formula	space group	case	functional	remark	result
cubic Y<sub>2</sub>O<sub>3</sub>	Ia-3, cubic	pair made of a substitutional Ge impurity at the Y site and an Y vacancy	r²SCAN	the host may rearrange around Ge_Y–v_Y(0)	metastable E(-/0) - E<sub>VBM</sub> 1.04 eV
orthorhombic Ca<sub>2</sub>Ge	-	Ca interstitial	r2SCAN with HSE06 band edges	further charges may be stable	E(+/2+) - E<sub>VBM</sub> 0.71 eV; E<sub>CBM</sub> - E(+/2+) 0.03 eV; E(0/+) - E<sub>VBM</sub> 0.73 eV; E<sub>CBM</sub> - E(0/+) 0.01 eV